Computed values

non-crystalline InGaZnO4, Zn atom (bonded to 4 O; 3.73 Å from the defect) at an O vacancy (charge 0; the missing O was bonded to 2 Ga and 1 Zn; nearest metals In at 2.1 Å, Zn at 2.1 Å, Ga at 2.2 Å, Ga at 2.9 Å and In at 3.2 Å) by LAK on r2SCAN geometries (remark: such values missed their lab check; a learned potential made the glass; the sign means little, as η is near 1) → C_Q (e²qQ/h) of ⁶⁷Zn -25.2 MHz
cleavage of the Ge–H bond in the germanium cluster model GeH(GeH3)2–H by HF in aqueous solution, 1 further explicit water, etchant at 1 mol/L, direct path with no adduct by ωB97M-V/SMD//B3LYP-D4 (remark: this method missed its lab check; ωB97M-V's barriers for Ge and SiGe are far above those from measured etch rates) → gas-phase electronic contribution to ΔG‡ at 25 °C 230.4 kJ/mol, continuum solvation contribution to the Gibbs energy of activation at 25 °C -100.7 kJ/mol, zero-point energy contribution to the Gibbs free energy of activation at 25 °C -9.9 kJ/mol, thermal correction to ΔH‡ at 25 °C (ZPE not included) 2.9 kJ/mol, entropic barrier −TΔS‡ at 25 °C 37.2 kJ/mol
Ti2CdC MAX phase, crystal structure from r2SCAN by r2SCAN + Boltzmann transport with a constant mean free path (remark: this method missed its lab check; a component's sign depends on the scattering that is assumed; so anisotropic that a polycrystal's value can lie far from the mean) → weak-field ordinary Hall coefficient at 295 K with the magnetic field along the a axis 6.10 ×10⁻¹⁰ m³/C, low-field ordinary Hall coeff. (295 K, B ∥ c, n-type negative) 0.852 ×10⁻¹⁰ m³/C, ordinary ⟨RH⟩ (295 K, B → 0, orientation average) 4.35 ×10⁻¹⁰ m³/C
copper in Fm-3m, #225, (111) cleavage through a layer of interstitial B, B coverage 4.52 atoms nm⁻² or 1 per 4 primitive 1×1 cells, no net cell charge, cleavage through a 2.06 Å interlayer gap, B on the relaxed free surface after separation by r2SCAN → Bader charge on B -0.20 e, shortest boron-copper distance 1.917 Å, vertical position of B with respect to the outermost host atom (positive outward) -1.52 Å
gaseous ScI2, name: scandium diiodide by ωB97X-D3(BJ) → centre-to-ligand Sc–I distance 2.688 Å, angle subtended at Sc by two I atoms 178 deg
ferroelectric Pca2_1 Hf0.5Zr0.5O2(111) film sandwiched between Ru(0001) electrodes under short-circuit conditions, d = 6 cation planes, ordered cation sublattice, hcp Ru strained to be commensurate with the film, one domain, abrupt junctions, P referred to cubic fluorite, added N to outermost cation ratio of 1/2 at the top junction, P↓ (away from the top) by RPBE on r2SCAN+rVV10 geometries (remark: not checked against measurements; includes any change in the interface's reconstruction) → formation energy with respect to the stoichiometric interface and N2 at 0 K, without corrections 0.10 eV per N added
formation of Al(CH3CH(CH2)CH3)2* and (Cp)* from Al(CH3CH(CH2)CH3)2(Cp)* on Al3Sc(111) terminated by both Al and Sc atoms by harmonic transition-state theory on optB88-vdW//rev-vdW-DF2 (remark: the same calculation in rev-vdW-DF2 missed its lab check on barriers) → lg(k_fwd/s⁻¹) at 200 °C 12.3, lg(k_fwd/s⁻¹) at 300 °C 12.4, lg(k_fwd/s⁻¹) at 400 °C 12.5, log10 of the backward rate constant in site⁻¹ s⁻¹ at 300 °C and unit coverages 2.1, log10 of the reactive sticking probability at 300 °C 0.0
CHOH on F/Ir(111) at an F precoverage of 11.6 atoms/nm², supercell area of 1.03 nm² by RPBE//rev-vdW-DF2 (remark: the same calculation in rev-vdW-DF2 missed its lab check on clean surfaces) → E_form (ref. CH4(g), H2O(g), H2(g)) 0.91 eV, shift in adsorption energy vs. the clean surface (positive if weaker) -0.64 eV
Si(001)-(2×1):Cl surface, apart from the reacting sites, reaction H2Se(g) → SeH* + H* (dissociative adsorption) at the two atoms of one dimer (bare Si and bare Si), 2.36 nm² supercell by HSE06-D3(BJ)//r2SCAN+rVV10 with a CCSD(T) cluster correction (remark: not checked against measurements) → E_ads of the unreacted molecule (negative = bound) -1.19 eV, reaction energy from separated reactants to product -2.92 eV
gaseous BMe2F⁺, doublet, cation of: fluorodimethylborane by ωB97X-D3(BJ) → centre-to-ligand B–C distance 1.634 Å, interatomic distance d(B-F) 1.272 Å, angle subtended at B by two C atoms 109 deg, C–B–F angle 126 deg
electron-attachment-induced cleavage of vapor-phase VOF2 into neutral VOF and the atomic fluorine anion by B2GP-PLYP-D3(BJ)//ωB97X-D3(BJ) (remark: not checked against measurements) → thermochemical threshold at 0 K 2.38 eV
isolated Cl2 molecule on unsupported graphene with a V10 pore (two fused hexagons removed) terminated by 8 H atoms, one per edge atom by HSE06-D3(BJ) on r2SCAN+rVV10 geometries (remark: r2SCAN+rVV10 missed its lab check on the few such cases measured; the molecule can also react with the sheet) → adsorption energy at the physisorption minimum (negative for binding) -0.190 eV